Calculated properties

Within DFT-r2SCAN, Cl substituting for Sc at the Σ5 (210)[001] symmetric tilt grain boundary in L1_2-Al3Sc (solute at the most compressed Sc site of the GB, 1 atom per 1.12 nm²) (remark: not checked against measurements; the solute relaxes over 1 Å off that site) is found to have an E_seg relative to a substitutional site in bulk Al3Sc (negative if bound) of -1.09 eV.